First-principles data

HSE06 (relaxed in HSE06) + transition-state theory with r²SCAN prefactors gives H_i defect in amorphous In-Hf-Zn oxide, cation ratio In:Hf:Zn = 3:1:2 (145-atom sample no. 6) (remark: a learned potential made the glass; the activation energy is too high, to judge by measurements on In-Ga-Zn oxides; corrected for the glass's own relaxation) an activation energy of the defect's diffusivity (charge +1, 100 to 400 °C) of 1.67 eV and a log10 of the diffusivity's Arrhenius prefactor in cm²/s (charge +1, 100 to 400 °C) of -0.8.